First-principles data

inverse spinel Zn2SnO4 in Imma, self-trapped hole | r2SCAN meta-GGA | trapping energy E_trap 0.28 eV | level position above the VBM 0.95 eV | energy cost of the lattice distortion 0.67 eV | hopping barrier 0.05 eV
Ba3In2P4 in C2/c, P on In's site | r²SCAN+rVV10 with HSE06 band edges | full width at half maximum of the emission band at 300 K for electron capture at charge +2 0.39 eV
Rb5InPb8 in R-3m, (0001) surface, ending in half a plane of Rb over Pb, from the bulk band edges | HSE06 hybrid DFT | electron affinity (EA) 1.80 eV
cubic Dy2O3, native dysprosium interstitial (Dy_i) | r²SCAN with HSE06 band edges | zero-phonon line (ZPL) for hole capture at q = +2 3.91 eV | lattice relaxation energy for hole capture by the +2 charge state 0.89 eV | average vibrational quantum for hole capture by a center of charge +2 50 meV | lower bound to the Huang-Rhys S factor for hole capture at a centre in charge state +2 18.0 | classical barrier height Eb for nonradiative h⁺ capture at q = +2 2.55 eV | emission peak energy for radiative hole capture in charge state +2 3.02 eV
YSe2 in P2_1/c, (100)-oriented surface, Se-terminated, with Y beneath, from the bulk band edges | r2SCAN meta-GGA | electron affinity (EA) 5.03 eV
wurtzite AlN, nitrogen vacancy next to substitutional silicon on the aluminum site (V_N–Si_Al) | HSE06 hybrid DFT | M_tot (q = +2) 0 μ_B | M_tot (q = +1) 1 μ_B | M_tot (q = 0) 0 μ_B | M_tot (q = -1) 1 μ_B | M_tot (q = -3) 1 μ_B
Ag2GeTeS2 in Imm2, (010)-oriented surface, Ag-terminated, with S beneath, from the bulk band edges | r²SCAN+rVV10 | electron affinity (EA) 4.83 eV
Fe2CoSe4 in C2/m, dilute Al impurity | r2SCAN meta-GGA (remark: it replaces Fe; with a chemical potential of -0.56 eV for the replaced atom) | solution energy E_sol (elemental solute reference) -1.57 eV
ScY2N3 in P-3m1, (10-12)-oriented surface, ScY2N3-terminated, with ScY2N3 beneath | r2SCAN meta-GGA | surface energy 1.13 J/m2
bulk 2H-MoS2, zinc hopping between interstitial positions, neutral charge state | RPA+ on HSE06's orbitals (remark: The program warned of gap_may_close; this method missed its lab check) | barrier height for (0 0 1) in-plane migration 0.93 eV
Ti2Ba3O7 in Fmm2, substitutional nitrogen on the oxygen site (N_O), crystallographic site 16e, x/a = 0.24, y/b = 0.09, z/c = 0.27 | r²SCAN with HSE06 band edges | zero-phonon line energy E_ZPL for capture of an electron by the defect with charge 0 2.13 eV | relaxation energy E_rel (electron capture, initial charge 0) 1.06 eV | average phonon energy for electron capture in charge state 0 58 meV | lower bound to the Huang-Rhys S factor for electron capture at a centre in charge state 0 18.3 | classical ΔEb for nonradiative electron capture at charge 0 0.27 eV | Eem (radiative e⁻ capture, initial charge 0) 1.06 eV
Bi2PdCs2 in Cmcm, (110)-oriented surface, Cs-terminated, with Bi and Cs beneath, from the bulk band edges | HSE06 hybrid DFT | electron affinity (EA) 1.70 eV